compound, space group, system, method, remark, result
(110) NbRh2Al surface, P4/mmm, film 6.1 angstroms in thickness, DFT-PBEsol, -, computed band gap Eg 0.00 eV
FeCoPt2, Cm, -, DFT (r2SCAN), -, average DOS within approximately ±0.2 eV of the Fermi level 0.680 states/eV per atom; average band velocity magnitude at EF 3.973 10⁵ m/s; DOS spin polarization near EF -60.82 %; maximum local spin moment 3.193 μB
(11-20) Rb2MnHgCl6 surface, R-3, film 10.9 angstroms in thickness, DFT (r2SCAN), not the ground state, VBM depth below vacuum 6.36 eV
La4CuZn, P4/mmm, "neutral copper-on-zinc antisite defect (Cu_{Zn}), 24-site supercell", SG4, -, average DOS within approximately ±0.4 eV of the Fermi level 1.309 states/eV per atom
ordered Ge4RuAs0.5P3.5, P1, small pair separation, DFT-PBEsol, -, computed largest gap near EF 0.931 eV; computed energy gap between occupied and unoccupied states 0.931 eV
ScAgSe2, P-421m, "neutral silver vacancy defect (Vac_{Ag}), 32-site supercell", optB88-vdW, -, computed largest gap near EF 0.587 eV; computed energy gap between occupied and unoccupied states 0.000 eV
In3GaN4, Cm, "neutral N vacancy (site 3 of 8), 32-atom cell, from the pure elements", r²SCAN+D3(BJ)-ATM, -, formation energy 2.10 eV
Pd3Tl2SeS, R3m, -, DFT (r2SCAN), -, mean atomic volume 20.7 Å3/atom
TiRu2NiAl2, P4mm, -, vdW-DF-cx, -, average DOS within approximately ±0.4 eV of the Fermi level 0.428 states/eV per atom
(11-20) Sc4RhAu2Ag surface, R-3m, film 4.7 angstroms in thickness, HSE03, -, computed band gap Eg 0.00 eV
Ca2Pt2Cd, Immm, "(010) surface, 11.6 Å film", DFT-PBEsol, -, computed band gap Eg 0.00 eV
Ca2In4O7N, P1, middle pair, PBE0, doubtful, computed largest gap near EF 1.587 eV; computed energy gap between occupied and unoccupied states 1.587 eV
Zn3Cd3S2SeTe3, Cm, -, hybrid DFT (HSE06), -, ΔHf -0.68 eV/atom
Ba2MgAg2, P4/mbm, "aluminum incorporated on the magnesium sublattice (Al_{Mg}), on 1 of 6 sublattice sites", DFT (r2SCAN), -, average DOS within approximately ±0.4 eV of the Fermi level 0.664 states/eV per atom
δ-Pd2Al3, -, -, DFT-PBEsol, -, average DOS within approximately ±0.4 eV of the Fermi level 0.239 states/eV per atom
MgScMoO4, Imma, "tantalum incorporated on the molybdenum sublattice (Ta_{Mo}), with 25% tantalum", rev-vdW-DF2, -, average DOS within approximately ±0.4 eV of the Fermi level 0.370 states/eV per atom
AgCu6, R-3, "platinum incorporated on the silver sublattice (Pt_{Ag}), on 1 of 4 sublattice sites", DFT (r2SCAN), -, "lattice constant a 6.841 angstrom; unit-cell edge length c 6.348 angstrom; doped-site bond distance d_avg, averaged over the 12 nearest neighbours 2.600 angstrom; lattice volume change on a per-atom basis -0.479 %"
(100) La5PSe4 surface, I4/mmm, film 8.5 angstroms in thickness, hybrid DFT (HSE06), doubtful: it includes the strain energy of another functional's geometry, specific surface energy 0.98 J/m^2
In7As5Sb2, I-4m2, "neutral indium vacancy defect (Vac_{In}) (site 4 of 4), 28-atom cell, chemical potentials of the pure elements", DFT (r2SCAN), -, formation energy 3.94 eV
(10-11) MgRh2Bi4 surface, R-3m, film 3.9 angstroms in thickness, DFT (r2SCAN), -, work function φ 4.27 eV
TlFeBr3, Pnma, "(001) surface, 7.5 Å film", optPBE-vdW, -, VBM depth below vacuum 4.78 eV
LaIrSn3, I4mm, -, rVV10, doubtful: it includes the strain energy of another functional's geometry, ΔHf -0.51 eV/atom
ordered Rb0.5K0.5MgH3, P4/mmm, "cesium incorporated on the potassium sublattice (Cs_{K}), on 1 of 4 sublattice sites", r²SCAN+SOC, -, ΔE_sub 0.50 eV
Li2BaSrBi2, P-3m1, "(11-20) surface, 7.4 Å film", DFT (LDA), doubtful: it includes the strain energy of another functional's geometry, specific surface energy 0.78 J/m^2